Crystal	Symmetry	Case	Method	Remark	Result
gas-phase reaction CF2Cl2 → CF2Cl + Cl	-	-	a collision-limit estimate on PBE0-D3(BJ)	not checked against measurements	log10 of the upper-bound first-order rate constant (s⁻¹) in the high-pressure limit at 200 °C -18.6; log10 of the upper-bound first-order rate constant (s⁻¹) in the high-pressure limit at 300 °C -12.3; log10 of the upper-bound first-order rate constant (s⁻¹) in the high-pressure limit at 400 °C -7.9
3C-SiC	F-43m	Al on Si's site, in its lowest form at each charge	HSE06	not checked against measurements	relaxation volume in charge state -1 with the Fermi level at the valence band maximum 3.8 Å3; relaxation volume ΔV_rel of the -1 charge state, Fermi energy at the conduction band edge 4.2 Å3; sensitivity of the defect formation energy to biaxial tensile strain in the (001) plane, charge state -1, electron chemical potential at the VBM -74 meV/%; linear coefficient of E_f(ε) for uniaxial stress in the [110] direction, ε > 0 in tension, charge state -1, ε_F at the VBM -39 meV/%
Si adatom on the Si-terminated (110) surface of CrB-type YSi	-	most stable termination, unreconstructed	PBEsol	the same calculation in r2SCAN missed its lab check on pure metals' adatoms; uses lower magnetic states in which it wasn't relaxed; this ideal face wouldn't be stable in equilibrium	energy barrier to migration parallel to [001] 1.16 eV; activation energy for diffusion along [001] (formation + migration), stoichiometric crystal at 300 °C 1.49 eV; migration energy perpendicular to [001] 1.48 eV; diffusion activation energy normal to [001], including the defect formation energy, for the stoichiometric crystal at 300 °C 1.81 eV
gas-phase reaction e + InH(NH2)2 → NH2⁺ + InH(NH2) + 2e	-	-	B2GP-PLYP-D3(BJ)//ωB97X-D3(BJ)	not checked against measurements	thermodynamic energy threshold E_thr at 0 K 14.22 eV
gaseous ZnO	-	name: zinc monoxide	CCSD(T)//ωB97X-D3(BJ)	not checked against measurements; the neutral has a lower form	adiabatic ionization energy 8.80 eV; vertical EA 2.37 eV
gaseous NEtMe2⁺	-	doublet, cation of: ethyldimethylamine	ωB97X-D3(BJ)	-	lowest net Hirshfeld charge on any CH3 fragment 0.13 e; most positive CH3 group charge (Hirshfeld) 0.29 e; stockholder (Hirshfeld) charge on the CH2 group 0.19 e; stockholder (Hirshfeld) charge on N 0.10 e; lowest net spin N_α − N_β on one CH3 group (Hirshfeld partitioning) 0.06; highest spin population of a single CH3 unit from Hirshfeld analysis 0.12
pristine W(110)	-	reaction [C3H8N]* + HfCp(NMe2)3 → NMe2* + [C3H8N]Hf(C5H5)(NMe2)2* (HfCp(NMe2)3 = (cyclopentadienyl)tris(dimethylamido)hafnium) at a full inhibitor layer of trimethylamine (bound by NMe3 → C3H8N* + ½ H2; 3.4 per nm²), less one molecule per cell,, slab cell with a surface area of 1.48 nm²	r2SCAN+rVV10	-	reacting Hf-N distance at the transition state (shorter of two) 2.54 Å; d_long(Hf-N) of the reacting pairs at the TS 3.30 Å; N–W distance between the reacting atoms in the transition state 2.10 Å
scandium-doped GaN, hexagonal BN-like polymorph with planarity enforced, 33.3% cation-site doping	-	pinned to the wurtzite polymorph's (0001) surface mesh, biaxial in-plane strain of -2%, cation disorder from a single Ga32Sc16N48 SQS	r2SCAN+rVV10	not checked against measurements	lattice constant a 3.233 Å; lattice parameter c 5.045 Å
gas-phase reaction Mg(vinyl)Cl → MgCl + vinyl	-	-	a collision-limit estimate on PBE0-D3(BJ)	not checked against measurements	log10 of the upper-bound first-order rate constant (s⁻¹) in the high-pressure limit at 200 °C -13.2; log10 of the upper-bound first-order rate constant (s⁻¹) in the high-pressure limit at 300 °C -7.8; log10 of the upper-bound first-order rate constant (s⁻¹) in the high-pressure limit at 400 °C -4.0
polar orthorhombic HfO2 (space group 29) with a cation-site Ti fraction of 6.25%	-	in-plane lattice fixed to the polar phase's (001) plane at +3% biaxial strain, most stable orientation of this phase, one Hf30Ti2O64 special quasirandom structure	LDA	not checked against measurements	pseudocubic short-axis length 4.871 Å; intermediate pseudocubic lattice parameter 5.107 Å; longest pseudocubic axis 5.325 Å
hexagonal NbSi2	P6_222	randomly placed Si atoms on Nb sites, 12.2 defects per 100 lattice sites, i.e. 37% of the Nb sublattice	PBEsol	the lattice partly rebuilt itself on relaxing	density of states at the Fermi level 0.34 states/(eV atom)
Σ83 (119)[1-10] symmetric tilt grain boundary in rock-salt HfN	-	-	RPBE	not checked against measurements; the cut leaves faces that lie above the crystal's plain ones; may depend on the cell's size	work of separation (W_sep) 1.80 J/m2
a-SiO2 slab with 4.1 surface OH per nm²	-	reaction O-H* + MoO2Cl2 → O-MoO2Cl* + HCl at a full inhibitor layer of acetylacetone (enol) (bound by Hacac → C5H7O2* + H*; 0.7 per nm²), 10 Pa gas pressure, 1.45 nm² cell	transition-state theory on optB88-vdW//r2SCAN+rVV10	not checked against measurements; one patch of a glass that a learned potential made; the slab has a lower form; with estimated vibrations	log10 of the net turnover frequency in s⁻¹ at 250 °C, neglecting competing reactions 1.9; log10 of the net turnover frequency in s⁻¹ at 400 °C, neglecting competing reactions 1.4; log10 of the net turnover frequency in s⁻¹ at 550 °C, neglecting competing reactions 1.1
bare Ir(111)	-	Cl atom (bonded to 3 Ir of the surface; one of 2 alike) of reacted PCl3 (split into ClP (on Ir) and 2 × Cl (on Ir)), coverage 0.98 per nm²	RPBE ΔSCF on r2SCAN+rVV10 geometries	not checked against measurements; other products may be lower	Cl 2p3/2 binding energy plus the adsorbate-free surface's work function minus the 2p3/2 binding energy of Cl bonded to P in gaseous PCl3 -2.23 eV
amorphous InGaZnO_x (In/Ga/Zn molar ratio 5/1/6)	-	In atom (bonded to 6 O at 2.08 to 2.46 Å), defect-free, melt-quenched sample 4	LAK on r2SCAN geometries	such values missed their lab check, which had only other elements; a learned potential made the glass	¹¹⁵In quadrupolar coupling constant C_Q -162 MHz
one argon atom on suspended monolayer 1H-MoS2 with a single top-side sulfur vacancy	-	-	HSE06-D3(BJ) on r2SCAN+rVV10 geometries	r2SCAN+rVV10 missed its lab check on the few such cases measured	adsorption energy (in its physisorption well on the upper side, negative if bound) -0.192 eV
Br atom elimination from CrO2Br upon gas-phase electron capture to leave the CrO2⁻ anion	-	-	CCSD(T)//ωB97X-D3(BJ)	not checked against measurements; some of this molecule's thresholds have a large triples correction; spin-contaminated	thermodynamic energy threshold E_thr at 0 K 0.63 eV
hafnon (HfSiO4)	-	nitrogen-for-oxygen substitution next to an oxygen vacancy, charge -1, atom: N with 1 Si at 1.67 Å and 2 Hf at 2.03 to 2.11 Å, part of the defect	r2SCAN ΔSCF	such values missed their lab check	ΔE_B(N 1s) relative to N_O (q = -1) 0.24 eV; initial-state component of the N 1s XPS chemical shift, referenced to nitrogen substituting for oxygen in the -1 charge state 0.30 eV; core-hole screening contribution to the N 1s binding-energy shift with respect to substitutional N_O with charge -1 -0.06 eV
first intermediate in the aqueous cleavage of the Si-N bond of Si(NH2)-NH at a corner of the cage Si4(NH)6, whose other corners bear H (a cluster model of silicon nitride) by F⁻	-	3 further explicit waters, etchant at 1 mol/L, associative path; at this point: adduct	B3LYP-D4/C-PCM	-	Si(central)–N(leaving) bond length 1.882 Å; new-bond length d(Si–F) 1.846 Å; angle between the newly formed bond and the leaving-group bond 178 °
amorphous Si40C44H60 (SiC:H, [H] = 42 at.%)	-	reaction Si-H + HCl → Si-Cl + H2 of one molecule with one Si-H bond, at one 1.49 Å bond picked for a low transition state, with the attacked Si bonded to 1 H and 3 C, and the leaving H to 1 Si, at the transition state	r2SCAN+rVV10	the glass is a bond-switching model	net atomic charge on the attacked Si (Bader) 2.69 e; QTAIM charge of the leaving H atom -0.20 e; atoms-in-molecules (AIM) net charge of the molecule's chlorine -0.70 e; net atomic charge of the transferred H from Bader analysis 0.13 e
aqueous [Ru(HO2)3(H2O)3] complex	-	octahedral, doublet, ligand bound by 3 O, protonated at O ×3; ligand, in any protonation state: peroxide	B3LYP-D4/C-PCM with no outer waters	-	minimum Ru–O_ligand bond length 1.929 Å; longest bond length from Ru to the ligand's O 1.980 Å; shortest Ru–OH2 bond length 2.122 Å; Ru–H2O bond length (max) 2.185 Å
Cl at the Σ9 (221)[1-10] symmetric tilt grain boundary in fcc Rh	-	substituting for Rh 1.1 Å from the boundary plane, one solute atom per 0.87 nm²	r2SCAN	this method missed its lab check	segregation energy from substitutional solution in bulk rhodium (negative when the solute is bound) -0.99 eV
am-InGaZnO4	-	O atom (bonded to 1 In and 3 Zn; 2.70 Å from the defect) at an O vacancy holding two H (charge +2; as one H on metal and a hydroxyl; the missing O was bonded to 2 In, 1 Ga and 1 Zn; nearest metals Ga at 2.0 Å, In at 2.2 Å, Zn at 2.5 Å, In at 2.5 Å and Zn at 3.2 Å)	LAK on r2SCAN geometries	such values missed their lab check; a learned potential made the glass	¹⁷O quadrupole coupling constant (C_Q) -2.26 MHz
polar orthorhombic (Pca21) Hf0.5Zr0.5O2 with Al on 12.5% of the cation sites, Ce on 6.25% of the cation sites and compensating vacancies on 3.12% of the O sites	-	stress-free, one quasi-random Hf13Zr13Al4Ce2O62 cell	PBEsol	not checked against measurements	lattice constant a 5.239 Å; unit-cell dimension along the b axis 4.996 Å; lattice parameter c 5.067 Å